DFT results

Task: estimate the Boltzmann equation in r2SCAN+U+rVV10 result for MoCoTeO$_{6}$ (P2$_{1}$2$_{1}$2) (remark: without scattering by spins).
Answer: average lattice thermal conductivity at 300 K (dispersion-corrected r2SCAN+U) 2.6 W m⁻¹ K⁻¹